First-principles data

1. aqueous cleavage of the Si-C bond of Si(OH)2-CH2 in the ring Si(OH)2CH2(SiH2CH2) (a cluster model of SiC or SiCO) by F⁻, 3 further explicit waters, etchant at 1 mol/L, associative path: LC-ωPBE-D3(BJ)/SMD//B3LYP-D4 (remark: this method missed its lab check) Gibbs energy of activation at 25 °C taken as the largest increase from the reactants or any preceding minimum 85.6 kJ mol⁻¹, decadic logarithm of the Eyring–Polanyi rate per bond in s⁻¹ at 25 °C with etchant at 1 mol dm⁻³ -2.2
2. the gas-phase oxidative addition Ir(MeCp) + H2S → IrH(MeCp)(SH): ωB97X-D3(BJ) q_Hirshfeld(Ir) in the product 0.07 e
3. niobium disilicide (NbSi2) in P6222, O at a vacancy trap on the Si sublattice, O next to 1 Si, including the vacancy's formation, O taken from O2 gas, removed Si referred to the pure element: r2SCAN+rVV10 on rescaled r2SCAN geometries (remark: not checked against measurements) solution energy without ZPE correction 0.38 eV, ZPE-corrected solution energy (ZPE from r2SCAN) 0.40 eV
4. Al/Ru-terminated RuAl(110) with adsorbed CH3N(CH)CH: optB88-vdW//rev-vdW-DF2 (remark: the same calculation in rev-vdW-DF2 missed its lab check) formation energy relative to CH4(g), NH3(g) and H2(g) 3.11 eV
5. 4H-silicon carbide, boron-beryllium pair (B_C–Be_Si), 4H polytype, charge 0, spin 1/2, on the hexagonal site of Si and the quasi-cubic site of C, about Cs symmetry, nucleus: C with 1 Be at 1.82 Å and 3 Si at 1.86 to 1.88 Å, 3.19 Å from the atom with the most spin, mean of 2 alike: DD-PBE0 on HSE06 geometries (remark: this charge is never the stable one; probably depends on the cell's size) isotropic ¹³C hyperfine coupling constant 8.53 MHz, axial component b of the carbon-13 hyperfine tensor (A∥ = a + 2b) 7.70 MHz, Voronoi atomic spin population ρ 0.072 electrons
6. TiN(111) slab capped by a complete layer of NH in place of the next N plane, Br atom (bonded to Hf; accepting an H bond from N; one of 4 alike) of intact adsorbed HfBr4, coverage 1.08 per nm²: RPBE ΔSCF on r2SCAN+rVV10 geometries (remark: not checked against measurements; an idealized termination) ΔBE(Br 3d5/2) vs. Br bonded to Hf in HfBr4(g) (adsorbate-free surface work function Φ added) -5.46 eV
7. gas-phase ion-pair formation e⁻ + SbMe2(OiPr) → SbMe(OiPr)⁺ + CH3⁻ + e⁻: r2SCAN-D4//ωB97X-D3(BJ) (remark: not checked against measurements) thermochemical onset at 0 K 9.45 eV
8. CH3N(CH3)CH2CHNCH(ads) → N(CH3)2(ads) + CH2CHNCH(ads) on NiAl(100) with Al termination: rev-vdW-DF2 C-N bond length in the transition state (breaking bond) 2.06 angstrom, absolute value of the transition-state imaginary frequency, frozen slab 369 cm-1, Bader charge on the adsorbate in the transition state (net) -2.90 e, zero-point energy correction to the forward activation energy -0.10 eV
9. Si dangling bond (backed by two Si and one O) with Al in place of the Si near the interface of SiO2 on Si0.75Ge0.25(001) strained to Si, 0.8 Å into the Si0.75Ge0.25 from interface 2: HSE06 (remark: one site in one model; shallow levels aren't counted) stable charge state for E_F from E_V to E_C in Si0.75Ge0.25 0.00 e
10. C solute at the bcc W Σ5 (001) twist grain boundary, one solute atom per 1.00 nm²: RPBE (remark: the same calculation in r2SCAN missed its lab check) ΔE_seg for the lowest-energy segregation site, bulk W interstitial reference (negative = attractive) -3.42 eV
11. Si2H6* → SiH3SiH2* + H* step on iridium(111) carrying 2.5 preadsorbed N,N'-dimethylacetamidinate (Me-amd) ligands per nm², 1.61 nm² cell, Me-amd: N,N'-dimethylacetamidinate: harmonic transition-state theory on r2SCAN+rVV10//rev-vdW-DF2 (remark: the same calculation in rev-vdW-DF2 missed its lab check on clean surfaces' barriers; it may split as it lands; the saddle is mainly another motion than the bond's breaking; further bonds break past the saddle) 200 °C forward rate constant, log10(k/s⁻¹) 9.5, 300 °C forward rate constant, log10(k/s⁻¹) 9.8, 400 °C forward rate constant, log10(k/s⁻¹) 10.0
12. H-terminated Ge(110) (apart from the reaction site), band of the Ge-H stretch of GeH bonded to three Ge (2 modes per cell) beside the reacting site before the step Si2H6(g) → Si2H5* + H* (at two bonded surface atoms (bare Ge and bare Ge)), 1.4 nm² cell: rev-vdW-DF2 intensity-weighted band center in the harmonic approximation 1937 cm-1